Simulation summary

SnTlI3 (Cmcm) by r²SCAN → magnetic moment per atom 0.00 μB/atom
LuBiSe3 (C2/m) by r²SCAN → high-frequency dielectric constant ε∞ (r2SCAN) 8.69
UBiBa2O6 (R-3) by r²SCAN → magnetic moment per atom 0.00 μB/atom
Nd3CNCl2 (Cm) by r2SCAN+rVV10 → volume per atom 22.0 Å3/atom
HfPbCl6 (Amm2) by HSE → calculated energy gap 2.61 eV
Mg2TeSe (R32) by HSE06+D3 → calculated smallest direct gap 3.02 eV, D_calc 2.99 g/cm^3
YLaCl6 (P2_1/m) by r²SCAN → volume per atom 25.4 Å3/atom
CrMnO4 (P2/c) by r2SCAN+U → D_calc 4.58 g/cm^3, N(EF) 0.011 per eV per atom